Simulation summary

cation–anion codoped Pca2₁ HfO₂ (La on 3.12% of cation sites, H on 1.56% of anion sites), zero external stress, one Hf₃₁LaO₆₃H SQS supercell, one domain, index 1 for the long axis and 3 for the polar axis, pointing along P relative to fluorite by PBEsol (remark: not checked against measurements) → d33 piezoelectric coefficient -2.1 pm/V, d31 piezoelectric coefficient -2.8 pm/V, d32 piezoelectric coefficient -1.8 pm/V, d15 piezoelectric coefficient -2.7 pm/V, d24 piezoelectric coefficient 7.1 pm/V, piezoelectric strain coefficient d33,f of a laterally clamped film, along c -3.61 pm/V
polar Pca2₁ phase of Hf₀.₂₅Zr₀.₇₅O₂ with 6.25 cat.% Mg and compensating vacancies on 3.12% of O sites, zero external stress, one Zr₂₃Hf₇Mg₂O₆₂ SQS supercell, one domain, index 1 for the long axis and 3 for the polar axis, pointing along P relative to fluorite by HSE06 (remark: not checked against measurements) → d33 piezoelectric coefficient -0.5 pm/V, d31 piezoelectric coefficient -1.9 pm/V, d32 piezoelectric coefficient -2.1 pm/V, d15 piezoelectric coefficient -1.0 pm/V, d24 piezoelectric coefficient 8.0 pm/V, piezoelectric strain coefficient d33,f of a laterally clamped film, along c -1.67 pm/V
wurtzite-type Zn₀.₆₇Mg₀.₃₃O containing In at 4.17% of cation sites and charge-balancing cation vacancies at 2.08% of cation sites, fully relaxed, single Zn₂₉Mg₁₆In₂O₄₈ SQS, single domain by HSE06 (remark: the same calculation in r2SCAN+rVV10 missed its lab check; functionals disagree widely) → d33 piezoelectric coefficient 38.9 pm/V, piezoelectric strain coefficient d33,f of a laterally clamped film, along c 20.07 pm/V
C-doped Pca2₁ ZrO₂ with C substituting on 3.12% of the anion sublattice and compensating O vacancies on 3.12% of O sites, at zero stress, Zr₃₂C₂O₆₀ supercell without domain walls, tensor axes: 1 long axis, 3 along P (P = 0 in fluorite) by r2SCAN (remark: not checked against measurements) → d33 piezoelectric coefficient -0.4 pm/V, d31 piezoelectric coefficient -1.6 pm/V, d32 piezoelectric coefficient -2.6 pm/V, d15 piezoelectric coefficient -1.1 pm/V, d24 piezoelectric coefficient 12.7 pm/V, piezoelectric strain coefficient d33,f of a laterally clamped film, along c -1.71 pm/V
cation-codoped polar orthorhombic ZrO₂ containing Ba (6.25% of cation sites) and Ta (12.5% of cation sites), zero external stress, one Zr₂₆Ta₄Ba₂O₆₄ SQS supercell, one domain, index 1 for the long axis and 3 for the polar axis, pointing along P relative to fluorite by LDA (remark: not checked against measurements) → d33 piezoelectric coefficient -2.7 pm/V, d31 piezoelectric coefficient -1.8 pm/V, d32 piezoelectric coefficient -4.4 pm/V, d15 piezoelectric coefficient -2.4 pm/V, d24 piezoelectric coefficient 7.9 pm/V, piezoelectric strain coefficient d33,f of a laterally clamped film, along c -4.97 pm/V
Ti-doped polar orthorhombic Hf₀.₇₅Zr₀.₂₅O₂ (Pca2₁) with Ti on 6.25% of cation sites, zero external stress, one Hf₂₃Zr₇Ti₂O₆₄ SQS supercell, one domain, index 1 for the long axis and 3 for the polar axis, pointing along P relative to fluorite by HSE06 (remark: not checked against measurements) → d33 piezoelectric coefficient -2.4 pm/V, d31 piezoelectric coefficient -9.4 pm/V, d32 piezoelectric coefficient -2.0 pm/V, d15 piezoelectric coefficient -7.9 pm/V, d24 piezoelectric coefficient 4.9 pm/V, piezoelectric strain coefficient d33,f of a laterally clamped film, along c -4.56 pm/V